DFT results

Task: estimate the rev-vdW-DF2//r²SCAN+rVV10 result for the reaction AsH2C(CH3)3(g) → AsHC(CH3)3* + H* (dissociative adsorption) at two neighbouring atoms of a step's edge (bare Si and bare Si) on otherwise H-covered Si(001)-2×1 with unrebonded SB steps (4.73 nm² cell) (remark: not checked against measurements).
Answer: precursor-state adsorption energy before reaction (negative = bound) -1.14 eV and E_rxn (product vs. separated reactants) -2.50 eV

Task: estimate the HSE06-D3(BJ)//r²SCAN+rVV10 with a CCSD(T) cluster correction result for the reaction H2(g) + Cl* → H* + HCl(g) (exchange with a surface group; the two bonds swap partners) at a surface C atom on 4H-SiC(000-1) with H on all other sites (next to an H-covered C atom, in-plane cell area 0.98 nm²) (remark: not checked against measurements).
Answer: precursor-state adsorption energy before reaction (negative = bound) -0.07 eV, E_rxn (separated products vs. separated reactants) -0.67 eV, pre-desorption reaction energy, from separated reactants to adsorbed products -0.84 eV and desorption energy of the gaseous product 0.18 eV

Q: What does r²SCAN+rVV10 give for the reaction HfCl4 → HfCl3* + Cl* (dissociative adsorption) on RuO2(110) surface, no adsorbates or surface termination groups (surface cell area 1.18 nm²) (remark: not checked against measurements; r2SCAN+rVV10's magnetism here may be an artefact)?
A: The precursor-state adsorption energy before reaction (negative = bound) is -3.30 eV, the E_rxn (product vs. separated reactants) is -2.79 eV and the energy of the product at the best site found, relative to the separated reactants is -4.36 eV.

Task: estimate the ωB97M-V//r²SCAN+rVV10 result for the reaction O-H* + Al(OiPr)3 → O-Al(OiPr)2* + iPrOH (first ligand exchange) on hydroxylated α-Al2O3 substrate, (0001) face, bridging OH site density 15.3 nm⁻² (surface cell area 1.37 nm²) (remark: not checked against measurements).
Answer: precursor-state adsorption energy before reaction (negative = bound) -3.07 eV and reaction energy from separated reactants to separated products, best site found -2.12 eV

Q: What does ωB97M-V//r²SCAN+rVV10 give for the reaction O-H* + HfCl4 → O-HfCl3* + HCl (first ligand exchange) on α-quartz SiO2(10-10) with 7.6 vicinal silanols per nm² (surface cell area 1.31 nm²) (remark: not checked against measurements)?
A: The precursor-state adsorption energy before reaction (negative = bound) is -1.06 eV, the E_rxn (separated products vs. separated reactants) is -0.51 eV, the reaction energy from separated reactants to separated products, best site found is -0.69 eV, the pre-desorption reaction energy, from separated reactants to adsorbed products is -0.38 eV and the desorption energy of the gaseous product is -0.13 eV.

Task: estimate the r²SCAN+rVV10 result for the reaction O-H* + HfCl4 → O-HfCl3* + HCl (first ligand exchange) on amorphous Ta2O5 with a surface OH density of 4.7 nm⁻² (1.27 nm² surface cell) (remark: not checked against measurements; one patch of a glass that a learned potential made).
Answer: energy of adsorption of the unreacted species (exothermic taken as negative) -2.26 eV, overall reaction energy at the most favourable site found (isolated reactants → isolated products) -1.65 eV and pre-desorption reaction energy E_rxn (vs. separated reactants) -1.81 eV

Task: estimate the HSE06-D3(BJ)//r²SCAN+rVV10 result for the reaction PH3(g) → PH2* + H* (dissociative adsorption) at the two atoms of one dimer (bare Si and bare Si) on clean Si(001)-(2×1) with one subsurface Sb atom just below the reaction site (surface cell area 2.36 nm²) (remark: not checked against measurements; its electronic state is in doubt).
Answer: precursor-state adsorption energy before reaction (negative = bound) -1.49 eV and E_rxn (product vs. separated reactants) -2.29 eV

Task: estimate the r²SCAN+rVV10 result for the ligand transfer F* + Si(CH3)4 → CH3* + SiF(CH3)3, which hands CH3 to a top Al atom (originally bonded to 4 F and 2 O) on AlOF in amorphous form (surface unit cell of 1.39 nm²) (remark: not checked against measurements; one site of one small amorphous model; the starting site has a lower form).
Answer: adsorption energy of the unreacted molecule (negative = exothermic) -0.61 eV and energy of the adsorbed product state with respect to the separated reactants 0.41 eV

Q: What does HSE06-D3(BJ)//r²SCAN+rVV10 give for the reaction SiH4(g) → SiH3* + H* (dissociative adsorption; SiH3 goes to the Al adatom and H to the N rest atom) at an adatom and the nearest rest atom (bare Al and bare N) on AlN(000-1)-(2×2)-Al_ad, clean surface (surface cell area 1.00 nm²) (remark: not checked against measurements)?
A: The precursor-state adsorption energy before reaction (negative = bound) is -0.80 eV, the E_rxn (product vs. separated reactants) is -2.88 eV and the energy of the product at the best site found, relative to the separated reactants is -3.36 eV.

Q: What does HSE06-D3(BJ)//r²SCAN+rVV10 with a ωB97M-V cluster correction give for the etch step (*Si)SiCl3 + H(g) → *Si• + SiHCl3(g) (H• breaking the last Si-Si back bond; once the site has reacted with 2 Cl2) on Si0.5Ge0.5(100)-(2×1) with its dimer atoms each bearing one Cl (surface unit cell of 1.22 nm²) (remark: not checked against measurements; includes the strain of a crowded layer; one random arrangement of the alloy)?
A: The adsorption energy of the unreacted molecule (negative = exothermic) is 0.01 eV.

Q: What does rev-vdW-DF2//r²SCAN+rVV10 give for the etch step CF4(g) → CF3 (on 1 Ni and 1 O) + F (on 1 Ni) (CF4 breaking its C-F bond) on bare NiO(100) (1.38 nm² cell) (remark: not checked against measurements; no Hubbard U)?
A: The adsorption energy of the unreacted molecule (negative = exothermic) is -0.17 eV and the product energy with respect to the separated reactants is -0.21 eV.

Task: estimate the r²SCAN+rVV10 result for the reaction SiH2Cl2(g) → SiH2Cl* + Cl* (dissociative adsorption; SiH2Cl goes to the Ge atom and Cl to the Si atom) at the two atoms of one dimer (bare Si and bare Ge) on H-precovered Si0.75Ge0.25(001)-(2×1), reaction site excepted, under −1.0% epitaxial strain to match Si (surface cell area 2.36 nm²) (remark: not checked against measurements; one random arrangement of the alloy).
Answer: precursor-state adsorption energy before reaction (negative = bound) -0.41 eV and E_rxn (product vs. separated reactants) -2.13 eV